[r2SCAN meta-GGA] Sc8ThGe2S8 (space group P2/m), (10-2) surface: surface energy = 0.74 J/m2
[r2SCAN meta-GGA] AgNiO2 (space group C2/m): density = 7.27 g/cm³, energy above competing phases = -45 meV/atom, cohesive energy = 4.11 eV/atom, states at Fermi level = 0.20 per eV per atom
[r2SCAN meta-GGA] Nb-Cu-Ag compound NbCuAg (space group Cmme): formation energy = 0.07 eV/atom
[r2SCAN meta-GGA] Ho-Ga compound Ho₃Ga₈ (space group Immm), (110) slab: surface energy = 0.94 J/m2
[r²SCAN+U+rVV10] Cu2Si2O5 (space group C2): shear modulus = 18 GPa, Young's modulus = 41 GPa
[HSEsol] cadmium arsenide (CdAs₂) (space group I4₁22): calculated least direct gap = 1.47 eV, density = 5.94 g/cm³, energy above competing phases = -35 meV/atom [lab value: density = 5.64 g/cm³ (tetragonal)]
[r2SCAN meta-GGA] silver zinc gallium telluride (AgZn₂GaTe₄) (space group I4̄2m): formation energy = -0.45 eV/atom
[r2SCAN meta-GGA] GdAg₁₅Al₇[BO₃(OH)](BO₄)₇ (space group P1) (remark: the magnetic order is undecided): magnetic moment = 0.11 μB/atom
[r2SCAN meta-GGA] nickel silver oxide (NiAg₄O) (space group I4/mmm): largest atomic moment = 1.26 μB, magnetisation = 0.00 T, size of the spin polarisation at Fermi level = 0.00 %, lead of parallel spins over the best other order = -62 meV per magnetic atom
[r2SCAN meta-GGA] Ti8CN4 (space group P-4m2): density = 4.93 g/cm³, energy above competing phases = 55 meV/atom, cohesive energy = 6.38 eV/atom, states at Fermi level = 0.56 per eV per atom
[r²SCANh] CaZnWO5 (space group C2/m): calculated band gap = 4.32 eV
[r²SCAN+rVV10] Li₂Ba₂AgAsTe₂ (space group P3̄m1): formation energy = -1.31 eV/atom